With MACE-MPA-0+D3(BJ) (machine-learned potential), we obtain for Ga4TeSe2S (space group P3m1) a Hill-averaged shear modulus GH of 16.88 GPa, an isotropic Young's modulus in the Voigt–Reuss–Hill (VRH) scheme of 42.87 GPa, an elastic stiffness c11 of 70.65 GPa, an elastic stiffness c12 of 20.38 GPa, an elastic stiffness c13 of 13.50 GPa and an elastic stiffness c33 of 49.07 GPa.
Calculations on SiC (space group #187) with LDA yield a Hill-averaged shear modulus GH of 170.1 GPa, an isotropic Young's modulus in the Voigt–Reuss–Hill (VRH) scheme of 400.6 GPa, an elastic stiffness c11 of 499.7 GPa, an elastic stiffness c12 of 88.97 GPa and an elastic stiffness c13 of 31.71 GPa. Experiment gives SiC (phase not stated) a shear modulus of 190 GPa (typical value). Experiment gives SiC (α, P63mc) a Young's modulus of 390 GPa (ceramic, sintered).
With EAM (force field), we obtain for PdPtNi₂ (space group #65) a Hill-averaged shear modulus GH of 56.15 GPa, an isotropic Young's modulus in the Voigt–Reuss–Hill (VRH) scheme of 153.9 GPa, a VRH Poisson's ratio of 0.371, an aggregate compressional wave velocity VP of 4.476 km/s, a polycrystalline shear wave velocity of 2.029 km/s and a θD from elastic constants of 291.6 K.
Calculations on AlIn₂GaAs₂Bi₂ (space group #25) with PET-MAD-S 1.6 (machine-learned potential) yield a Hill-averaged shear modulus GH of 24.10 GPa, an isotropic Young's modulus in the Voigt–Reuss–Hill (VRH) scheme of 61.72 GPa, a VRH Poisson's ratio of 0.280, an aggregate compressional wave velocity VP of 3.577 km/s, a polycrystalline shear wave velocity of 1.976 km/s and a θD from elastic constants of 210.8 K.
With MACE-MPA-0 (machine-learned potential), we obtain for Nb₅Co₁₁ (space group #99) a Hill-averaged shear modulus GH of 75.96 GPa, an isotropic Young's modulus in the Voigt–Reuss–Hill (VRH) scheme of 203.2 GPa, an elastic stiffness c11 of 265.2 GPa, an elastic stiffness c12 of 178.0 GPa, an elastic stiffness c13 of 179.5 GPa and an elastic stiffness c33 of 273.6 GPa.
With PBE, we obtain for ScLuF₆ (space group #10) a Hill-averaged shear modulus GH of 33.98 GPa, an isotropic Young's modulus in the Voigt–Reuss–Hill (VRH) scheme of 90.82 GPa, a VRH Poisson's ratio of 0.336, an aggregate compressional wave velocity VP of 5.162 km/s and a polycrystalline shear wave velocity of 2.564 km/s.
Calculations on Ag₂ZnSnTe₄ (space group #39) with SevenNet-0 (machine-learned potential) yield a Hill-averaged shear modulus GH of 6.84 GPa, an isotropic Young's modulus in the Voigt–Reuss–Hill (VRH) scheme of 19.24 GPa, a highest phonon frequency at q = 0 for the cell used in the calculation of 170.9 cm^-1, a ΔE vs. I4̄ order of 36.06 meV per atom, a VRH Poisson's ratio of 0.407 and an aggregate compressional wave velocity VP of 2.778 km/s.
With PET-OMat-S (machine-learned potential), we obtain for PbSi₇C₈ (space group #156) a Hill-averaged shear modulus GH of 145.7 GPa, an isotropic Young's modulus in the Voigt–Reuss–Hill (VRH) scheme of 344.9 GPa, an elastic stiffness c11 of 397.5 GPa, an elastic stiffness c12 of 86.10 GPa, an elastic stiffness c13 of 54.58 GPa and an elastic stiffness c33 of 450.4 GPa.
With PBEsol, we obtain for Ba2TiZrO6 (space group P4/mmm) a Hill-averaged shear modulus GH of 105.4 GPa, an isotropic Young's modulus in the Voigt–Reuss–Hill (VRH) scheme of 261.7 GPa, an elastic stiffness c11 of 320.5 GPa, an elastic stiffness c12 of 91.90 GPa and an elastic stiffness c13 of 92.56 GPa.
Calculations on Al₃SbAs₂ (space group #119) with PET-OMat-S (machine-learned potential) yield a Hill-averaged shear modulus GH of 34.28 GPa, an isotropic Young's modulus in the Voigt–Reuss–Hill (VRH) scheme of 86.40 GPa, an elastic stiffness c11 of 112.6 GPa, an elastic stiffness c12 of 23.57 GPa, an elastic stiffness c13 of 44.29 GPa and an elastic stiffness c33 of 90.57 GPa.
With MACE-MPA-0 (machine-learned potential), we obtain for Li₂NbBiO₆ (space group #146) a Hill-averaged shear modulus GH of 29.24 GPa, an isotropic Young's modulus in the Voigt–Reuss–Hill (VRH) scheme of 77.63 GPa, an elastic stiffness c11 of 158.3 GPa, an elastic stiffness c12 of 75.30 GPa, an elastic stiffness c13 of 26.51 GPa and an elastic stiffness c33 of 121.5 GPa.
Calculations on WMo6C7 (space group Cm) with PET-OMat-S (machine-learned potential) yield a Hill-averaged shear modulus GH of 232.7 GPa and an isotropic Young's modulus in the Voigt–Reuss–Hill (VRH) scheme of 571.4 GPa.